[HSE06+D3] ClI3Sn in P63mc: crystallographic density Dx = 3.574 g/cc, mean NN distance = 2.524 Å, cell parameter a = 8.983 Å, unit cell dimension c = 7.112 Å, average distance from the Sn site to its first coordination shell = 2.317 Å
[r²SCAN+D3(BJ)] CuO2 in P42/mnm: crystallographic density Dx = 5.713 g/cc, mean NN distance = 1.887 Å, cell parameter a = 4.342 Å, unit cell dimension c = 2.946 Å, shortest interatomic distance involving Cu = 1.887 Å